Calculated properties

the reaction 1/2 [IrCl3]2(g) + 1/2 Si2H6(g) → IrSi(s) + 3 HCl(g) was studied in rev-vdW-DF2 (remark: this method missed its lab check, putting depositions too far uphill), where its ZPE-uncorrected reaction energy (electronic energies only) equals -3.49 eV, its Gibbs free energy change at 200 °C for gaseous reactants and products each at 1 bar equals -4.69 eV, its Gibbs free energy change at 300 °C for gaseous reactants and products each at 1 bar equals -4.93 eV and its Gibbs free energy change at 400 °C for gaseous reactants and products each at 1 bar equals -5.16 eV.